Calculated properties

Formula  Space group  Case  Method  Remark  Result
Ac2MgO4  I4/mmm, No. 139  neutral magnesium vacancy (V_Mg), 35-site supercell  DFT (PBEsol)  doubtful: the moment doesn't fit the electron count, so bands are partly filled on this k-mesh  net spin moment of the cell 1.639 μB; largest spin moment on one atom 0.216 μB
O15Sb4Sr5  P-3m1, No. 164  -  DFT (r2SCAN)  -  volume 13.3 Å³/atom